Computed values

Within HISS, extra H atom at an interstitial site near the amorphous HfO2/amorphous In3GaZn2O8 interface (d = 2.9 Å from interface 2 into a-HfO2, bonding: 1 O (q = +1), 2 Hf + 1 Zn (q = -1)) (remark: one site in one model; one charge is only metastable; its depth differs with its charge; the same calculation in HSE06 missed its lab check) is found to have a (+1/-1) charge transition level above the a-In3GaZn2O8 VBM of 4.08 eV.
interstitial H near the interface of amorphous Al2O3 on amorphous In3GaZn2O8 (3.3 Å into the amorphous In3GaZn2O8 from interface 2, bonded to 1 O at charge +1, bonded to 1 In + 1 Zn at charge -1) was studied in HSE06 (remark: one site in one model; one charge is only metastable; the glass itself may hold the carrier; this method missed its lab check), where its (+1/-1) charge transition level above the a-In3GaZn2O8 VBM equals 2.74 eV, its CTL (+1/-1) depth below the a-In3GaZn2O8 CBM equals -0.47 eV, its (+1/-1) charge transition level above the a-Al2O3 VBM equals 3.23 eV and its CTL (+1/-1) depth below the a-Al2O3 CBM equals 2.21 eV.